DFT-r2SCAN run on Ni₂InGe in P2₁/m finished: CIE L* = 78, a* coordinate in CIELAB color space = 4, CIELAB b* = 2, C* value in CIELAB color space = 5
DFT-r2SCAN run on Zr₄Ni₇Ge₆ in Im3̄m finished: Zr 4d orbital occupancy per atom = 3.2, occupied Zr 4d band centre relative to E_F = -2.84 eV, Ni 3d orbital occupancy per atom = 8.8, occupied Ni 3d band centre relative to E_F = -2.38 eV, Ge 4s orbital occupancy per atom = 1.4, occupied Ge 4s band centre relative to E_F = -9.48 eV
DFT-r2SCAN run on Cs₂(O₂)F₆ in P1 finished: Cs 5p orbital occupancy per atom = 6.0, Cs 5p-band center vs. VBM (occupied states) = -4.77 eV, O 2p orbital occupancy per atom = 3.4, O 2p-band center vs. VBM (occupied states) = -6.84 eV, F 2p orbital occupancy per atom = 5.4, F 2p-band center vs. VBM (occupied states) = -1.65 eV
r²SCAN+rVV10 run on In₂CrGeSe₆ in C2/c finished: Cr–Se nearest-neighbor distance = 2.52 Å, In–Se nearest-neighbor distance = 2.56 Å, Ge–Se nearest-neighbor distance = 2.61 Å